CsYAgTe₃ [Cmcm] / optB86b-vdW / atomic volume: 34.9 Å3/atom